Computed values

Sc7Si2Te2 in Imm2; OFR2; density of states within about 0.4 eV of the Fermi energy 0.959 states/eV per atom